Computed values

Crystal & Space group & Method & Result \\
\hline
CrNi$_5$Al$_6$ & Cmmm & r2SCAN & highest spin moment in any atom-centred sphere 3.03 Bohr magnetons \\
La2Ir4Ge3As & P-4m2 & r2SCAN & La 5d partial density of states at the Fermi level per eV per La atom 0.50; La 4f partial density of states at the Fermi level per eV per La atom 0.058; Ir 5d partial density of states at the Fermi level per eV per Ir atom 0.28; Ge 4s partial density of states at the Fermi level per eV per Ge atom 0.028; Ge 4p partial density of states at the Fermi level per eV per Ge atom 0.29; As 4s partial density of states at the Fermi level per eV per As atom 0.012 \\